Calculations on the gas-phase ion-pair formation e⁻ + Zn(OH)(dmap) → Zn(OH)⁻ + dmap⁺ (rearranged) + e⁻ (dmap: 1-dimethylamino-2-propoxo) with ωB97M-V//ωB97X-D3(BJ) (remark: not checked against measurements) yield a thermodynamic threshold (T = 0 K) of 7.44 eV.

Calculations on B substituting for Si adjacent to a C-site vacancy in 4H-silicon carbide (4H polytype, charge 0, spin 1/2, on the hexagonal site of C and the quasi-cubic site of Si, about Cs symmetry, nucleus: Si with 3 C at 1.88 Å, with the most spin) with r2SCAN on HSE06 geometries (remark: the isotropic part lacks core polarization) yield a ²⁹Si a_iso of -437 MHz and an anisotropic ²⁹Si hyperfine constant b (A∥ = a + 2b) of -51.4 MHz.

Calculations on one impact of a neutral 15 eV Ar atom on bare Cu(111) (incident along the normal, on a line that passes 0.71 Å from Cu at the top and 1.90 Å from Cu at the top, slab at 0 K, depths below the host's highest atom, negative above it) with r2SCAN molecular dynamics (remark: one trajectory, not a mean) yield a ΔPE at 174.8 fs of 6.06 eV.

With PBE0-D3(BJ)//ωB97X-D3(BJ), we obtain for the gas-phase dissociative electron attachment e⁻ + AlH(NMe2)2 → Al(NMe2)2 + H⁻ (remark: not checked against measurements) a thermodynamic threshold (T = 0 K) of 2.92 eV.